copper incorporated on the nickel sublattice at the Σ5 (310) symmetric tilt grain boundary about [001] in CsCl-type NiAl, boundary loaded with 1.29 solute atoms per nm²
functional: r²SCAN
nearest-neighbor Cu-Ni distance (shortest): 2.35 angstrom
nearest-neighbor Cu-Al distance (shortest): 2.48 angstrom
Δδ$_{n}$ (normal expansion, relative to clean GB): 0.01 angstrom